First-principles data

monoclinic hafnium oxide (space group P2₁/c), hydrogen-hydrogen pair (Hᵢ–Hᵢ), net spin 0 μB at charge 0 and 1 μB at charge -1 / r2SCAN (remark: one charge is never the lowest (negative U); one vibration describes it poorly; one charge would lose its carrier to a band; the host also self-traps holes; from an extrapolated curve; such barriers missed their lab check, and real ones can be far lower) / Eb,p (classical, CC diagram, q = -1 before capture) 2.42 eV / Marcus barrier for hole capture in charge state -1 2.14 eV